First-principles data

1. Si-O bond breaking by H2SO4(aq) in SiO2 modeled as a Si(OH)F2-OSiH3 cluster, extra explicit H2O: 3, etchant: 1 mol/L, preassociated, mechanism: associative: LC-ωPBE-D3(BJ)/SMD//B3LYP-D4 (remark: this method missed its lab check) activation free energy at 25 °C (largest rise from the reactants or any earlier minimum) 75.2 kJ/mol, log10(k_Eyring/s⁻¹) per bond at 25 °C with 1 mol/L pre-associated etchant -0.4
2. decomposition of adsorbed Co(CH3N(CH3)CH2CHN(CH3)CH3)Cl2 to adsorbed CoCl2 and CH3N(CH3)CH2CHN(CH3)CH3 species on the Al/Co-terminated (110) surface of CoAl: RPBE//rev-vdW-DF2 (remark: may include the slab's own magnetism; the barrier may be far too high, as the path may not begin at the reactant's lowest pose) ETS − EIS, with the adsorbed reactant as initial state 1.35 eV
3. the gas-phase dissociation CF3C≡CH⁻ → CF3CC + H⁻, parent molecule: 3,3,3-trifluoropropyne: ωB97M-V//ωB97X-D3(BJ) (remark: not checked against measurements; the ion is at best metastable) energy of dissociation at 0 K 5.00 eV
4. the reaction Rh(EtCp)(cod)* + H* → Rh(cod)* + EtCpH* on Rh(111), EtCpH: 1-ethylcyclopentadiene, cod: 1,5-cyclooctadiene: optB88-vdW//rev-vdW-DF2 (remark: the same calculation in rev-vdW-DF2 missed its lab check; only an estimate, as no saddle converged; further bonds break past the saddle) ΔE‡ from the separately adsorbed reactants 0.94 eV
5. InGaZnO4 (P2/m), Zn on Ga's site, Ga and Zn ordered in rows, charge 0, spin 1/2, about Cs symmetry, nucleus: O with 3 Zn at 1.98 to 1.99 Å and 1 Ga at 2.00 Å, 2.62 Å from the atom with the most spin: hybrid DFT (HSE06) isotropic hyperfine parameter a for ¹⁷O -10.8 MHz, ¹⁷O dipolar hyperfine coupling T (A∥ = a_iso + 2T) -14.6 MHz, eQV_zz/h at the ¹⁷O nucleus -2.03 MHz, EFG asymmetry (Vxx − Vyy)/Vzz 0.44, net spin within the atom's Voronoi cell 0.083 electrons, local s-channel spin population (PAW-sphere projection) 0.002 electrons
6. electron-induced dipolar dissociation (DD) of an isolated In(PH3) molecule into [PH3]⁺ and In⁻: r²SCAN-D4//ωB97X-D3(BJ) (remark: not checked against measurements; an atom's spin-orbit lowering may be too small) thermochemical threshold Eth(0 K) 9.42 eV
7. amorphous SiO2 with 4.1 OH groups/nm², Cl atom (in C2H6ClSi; bonded to Si; accepting an H bond from O) of the adsorbed product of the step O-H* + SiMe3Cl → O-SiMe2Cl* + CH4, at a coverage of 0.69/nm²: HSE06 ΔSCF on r²SCAN+rVV10 geometries (remark: its lab check passed, but had no case like this; one small patch, and a learned potential made the glass; the surface is metastable, as it has a lower form; the product may have lower forms) Cl 2p3/2 binding energy (referenced to the vacuum level of the adsorbate-free surface, calibrated to one measured line) 205.64 eV
8. reaction Ru(tmm)(CO)2* → Ru(tmm)(CO)* + CO* on Ru(10-15), tmm: trimethylenemethane: rev-vdW-DF2 r(Ru···C) of the scissile bond in the transition structure 2.27 angstrom, absolute value of the transition-state imaginary frequency, frozen slab 146 cm^-1, q_Bader(ads) at the TS -0.92 e, E_ZPE(TS) − E_ZPE(IS) 0.00 eV
9. monoclinic zirconia (P2_1/c), oxygen-site fluorine complexed with an oxygen monovacancy, charge 0, spin 1/2, on the O site with 4 Zr at a mean 2.21 Å and the O site with 3 Zr at a mean 2.09 Å, about C1 symmetry, nucleus: O with 4 Zr at 2.13 to 2.31 Å, 3.95 Å from the atom with the most spin: hybrid DFT (HSE06) principal component of A(¹⁷O) with the smallest absolute value -0.26 MHz, principal component of A(¹⁷O) with the second-largest magnitude -0.58 MHz, largest-magnitude principal value of the ¹⁷O hyperfine tensor -9.27 MHz, core contribution to the ¹⁷O Fermi contact term 1.72 MHz
10. Co(0001) (clean surface), C atom (bonded to 3 H and N; one of 4 alike) of intact adsorbed SiMe2(NMe2)2, at a coverage of 1.19/nm²: r²SCAN ΔSCF on r²SCAN+rVV10 geometries (remark: not checked against measurements; the hole is probably overscreened in this small cell) C 1s core-electron binding energy shift (ΔCEBE) from C attached to 3 H and one N in an isolated SiMe2(NMe2)2 molecule after adding the work function of the surface without adsorbate -0.23 eV, final-state (screening) part of the C 1s shift (relative to C bonded to 3 H and N in gaseous SiMe2(NMe2)2, after adding the adsorbate-free surface's work function) -2.31 eV
11. β-Si3N4(0001) with 6.0 NH2 and 6.0 NH per nm², etch step (*N)2(*NH)Ti(NH2) + HF(g) + H2O(g) → (*N)2(*NH)TiF + H2O(g) + NH3(g) (HF replacing NH2, with H2O as the proton's relay; Ti in place of the reacting Si atom), 1.50 nm² cell: HSE06-D3(BJ)//r²SCAN+rVV10 with a CCSD(T) cluster correction (remark: not checked against measurements) ΔE_ads of the co-adsorbed reactant pair (negative if favorable) -1.15 eV, net energy change from isolated reactants to isolated products -1.20 eV, E(adsorbed products) − E(separated reactants) -1.94 eV, energy change on desorption of both gaseous product molecules 0.75 eV
12. gas-phase dissociation EtOH → CH2OH + CH3, parent molecule: ethanol: B2GP-PLYP-D3(BJ)//ωB97X-D3(BJ) (remark: not checked against measurements) bond dissociation energy at 0 K 3.58 eV
13. amorphous In-Ga-Zn oxide (In:Ga:Zn = 5:1:3), O atom (bonded to 2 In, 1 Ga and 1 Zn; 3.22 Å from the defect) at an O vacancy (charge +2; the missing O was bonded to 2 In, 1 Ga and 1 Zn; nearest metals In at 2.3 Å, In at 2.3 Å, Zn at 2.5 Å, Ga at 2.9 Å and In at 3.3 Å): HSE06 on r²SCAN geometries (remark: such values missed their lab check; a learned potential made the glass; the structure isn't a minimum in HSE06; includes a lasting rearrangement of the glass) ¹⁷O quadrupolar coupling constant C_Q 2.82 MHz
14. gas-phase dissociation SiMe2(OH)2 → SiMe2(OH) + OH: ωB97M-V//ωB97X-D3(BJ) (remark: not checked against measurements) bond dissociation energy at 0 K 5.79 eV
15. copper (Fm-3m), substitutional Os (Cu site) at the 1/2⟨110⟩ dislocation of edge character, Burgers vector b = 1/2⟨110⟩, ξ = ⟨112⟩, glide on (111), linear defect density of 1 per 8.7 Å: DFT-PBEsol (remark: the same calculation in r2SCAN missed its lab check) dislocation binding energy Eb (Eb > 0 means attraction) 0.05 eV
16. Cu2Al3 (P-3m1): DFT (r2SCAN) (remark: not checked against measurements) ρ₀λ product along a (constant mean free path approximation) 13.3 ×10⁻¹⁶ Ω m², c-axis ρ₀λ figure of merit in the constant-mean-free-path approximation 15.3 ×10⁻¹⁶ Ω m², (ρ₀λ)_avg, average over transport directions, constant mean free path 13.9 ×10⁻¹⁶ Ω m²
17. Zr(NMe2)4 adsorbed on bare NiSi(010), in the setting Pnma, whose b is the shortest axis, coverage 0.44 per nm², intact: rev-vdW-DF2 (remark: partly dissociated, with a bond stretched by over 18%; the thin slab distorts; the surface is metastable, as it has a lower form) d_min(Zr_ads-Ni_surf) 2.94 angstrom
18. amorphous Al2O3 with 7.2 OH/nm², reaction O-[C3H9Si]* + MoCp2H2 → O-MoH(C5H5)2* + [C3H9Si]H (MoCp2H2 = bis(cyclopentadienyl)dihydridomolybdenum) at a full inhibitor layer of (dimethylamino)trimethylsilane (bound by SiMe3(NMe2) + H* → SiC3H9* + C2H7N; 2.7 per nm²), in-plane cell area 1.11 nm², pressure of the gas 10 Pa: transition-state theory on optB88-vdW//r²SCAN+rVV10 (remark: not checked against measurements; from a constrained structure, not a true saddle; one patch of a glass that a learned potential made; the slab has a lower form; with estimated vibrations) activation energy for reaction out of the adsorbed state from the Arrhenius equation at 250 °C 3.38 eV, log k (base 10, k in s⁻¹) for the surface reaction from the adsorbed state at 250 °C -20.3, log10(k_rev/s⁻¹) at 250 °C -4.7, log10 of the reactive uptake coefficient at 250 °C -30.2
19. molybdenum (Im-3m), Ag impurity: PBEsol on r²SCAN geometries (remark: the same calculation in r2SCAN missed its lab check on differences between solutes) activation energy for vacancy-mediated diffusion at equilibrium, referenced to the most stable site 3.73 eV
20. [HfF2(OH)4]²⁻ + HF ⇌ [HfF3(OH)3]²⁻ + H2O in water: ωB97M-V/C-PCM//B3LYP-D4 with no outer waters (remark: not checked against measurements, and ωB97M-V/SMD's mean absolute error on binding constants is 8.1 log units) log10 equilibrium constant (25 °C) 12.8
21. zirconium-doped wurtzite Al0.75Sc0.25N (6.25% of the cation sites) with 2.08% compensating cation vacancies, (0001) growth plane, +2% biaxial strain, disorder represented by a single quasi-random Al32Sc12Zr3N48 supercell: r²SCAN+rVV10 mean basal-plane Born effective charge of Al (⊥ c) 2.66 e, mean BEC of Al along c 2.83 e, mean basal-plane Born effective charge of Sc (⊥ c) 2.98 e, mean BEC of Sc along c 3.46 e, mean basal-plane Born effective charge of Zr (⊥ c) 3.85 e, mean BEC of Zr along c 4.70 e
22. CuAl (C2/m), exchange of a host Al atom with a neighboring Al vacancy, Al(2d) → Al(4i), d = 2.88 Å, Δr = (-0.12, 0, -0.5) in fractional coordinates, final site with shortest bond to Cu of 2.50 Å, monoclinic angle β = 125°: PBEsol + a wind-force scattering model (remark: the same calculation in r2SCAN missed its lab check) K (= Z*w·ρ, j ∥ jump direction, negative along the electron flow) -52 μΩ·cm
23. aluminum nitride (P6_3mc), ordered alloy formed by replacing 1 out of every 6 Al atoms with Ga, wurtzite phase, neutral Al5GaN6 cell with P31m symmetry, under uniaxial tensile stress in the [0001] direction: DFT (r2SCAN) deformation energy ΔE at 1% strain in tension 1.1 meV per atom, deformation energy ΔE at 2.5% strain in tension 7.4 meV per atom, deformation energy ΔE at 5% strain in tension 29.6 meV per atom, deformation energy ΔE at 7.5% strain in tension 66.1 meV per atom, deformation energy ΔE at 10% strain in tension 115.1 meV per atom, deformation energy ΔE at 12.5% strain in tension 174.0 meV per atom
24. hydroxylated anatase TiO2(001), with 4.7 terminal OH per nm², after replacing 4.7 OH per nm² by Cl, lateral cell area of 1.28 nm²: r²SCAN+rVV10 broken backbonds per supercell 0.0